First-principles data

Task: estimate the r²SCAN result for Li₂CdSnS₄ in I4̄2m (biaxial ε∥ = -3%, (001) plane).
Answer: low-frequency dielectric constant 7.6

Task: estimate the r²SCAN result for Cu₂MgSiS₄ in I4̄2m.
Answer: bulk elastic modulus 82 GPa

Task: estimate the r²SCAN result for Hf2Mo3VC6 in P3m1.
Answer: electronic density of states near the Fermi level (within about 0.4 eV) 0.428 states/eV per atom

Task: estimate the HSE06 result for NbRuBi in F4̄3m.
Answer: bulk elastic modulus 175 GPa

Q: What does HSE06 give for MnSc₂S₂Se₂ in P1 (remark: doubtful: two programs disagree under PBEsol)?
A: The mean distance to the closest neighbouring atom is 2.479 Å.

Q: What does MACE-MPA-0 (machine-learned potential) give for LuTaN₂O in Pmc2₁?
A: The volume per atom is 12.8 Å³ per atom.

Q: What does PBEsol give for ZnAlPSe in R3m (biaxially strained by +2.4% in the (0001) plane, cell otherwise fixed) (remark: without LO-TO splitting)?
A: The top zone-centre optical mode is 404 cm^-1.

Task: estimate the PET-OMat-S+D3(BJ) (machine-learned potential) result for Cd₂ZnSeTe₂ in I4̄m2 (+2.4% [001]/[100] shear strain).
Answer: lowest optical-branch frequency at the BZ center (negative for an imaginary mode) 36.36 cm^-1